First-principles data

| formula | space group | theory | result |
|---|---|---|---|
| Rb2NaHgF6 | I4/m | hybrid DFT (HSE06) | largest magnitude of the magnetisation integrated over one Hg-centred atomic sphere 0.37 Bohr magnetons; largest magnitude of the magnetisation integrated over one F-centred atomic sphere 0.17 Bohr magnetons |
| Ag₆(PF₆)F₆ | R3̄ | hybrid DFT (HSE06) | largest magnitude of the magnetisation integrated over one Ag-centred atomic sphere 0.11 Bohr magnetons |
| Fr₂AgNiF₆ | I4/mmm | hybrid DFT (HSE06) | largest magnitude of the magnetisation integrated over one Ni-centred atomic sphere 1.68 Bohr magnetons; largest magnitude of the magnetisation integrated over one Ag-centred atomic sphere 0.55 Bohr magnetons |
| AuSe₄S₂Br₂ | P1̄ | hybrid DFT (HSE06) | largest magnitude of the magnetisation integrated over one Au-centred atomic sphere 0.33 Bohr magnetons; largest magnitude of the magnetisation integrated over one Br-centred atomic sphere 0.13 Bohr magnetons |
| YNiIrSi2 | I-4m2 | hybrid DFT (HSE06) | largest magnitude of the magnetisation integrated over one Ni-centred atomic sphere 0.64 Bohr magnetons; largest magnitude of the magnetisation integrated over one Ir-centred atomic sphere 0.14 Bohr magnetons |
| FrCrMo₂O₈ | P3̄m1 | hybrid DFT (HSE06) | largest magnitude of the magnetisation integrated over one Cr-centred atomic sphere 2.40 Bohr magnetons |
| CaMn₄O₆ | P2₁ | hybrid DFT (HSE06) | largest magnitude of the magnetisation integrated over one Mn-centred atomic sphere 4.11 Bohr magnetons |
| RaV2(P2O7)2 | P-1 | hybrid DFT (HSE06) | largest magnitude of the magnetisation integrated over one V-centred atomic sphere 1.54 Bohr magnetons |